Computed values

Calculations on Zr substituting for Au in NbAu2 (P6/mmm) (8.33% Zr) with r2SCAN yield a density of states within about 0.4 eV of the Fermi level of 0.598 states/eV per atom.

With r2SCAN, we obtain for neutral Ge(Rh) in LaRh2GaGe (I4mm) (25-atom cell) a density of states within about 0.4 eV of the Fermi level of 0.534 states/eV per atom.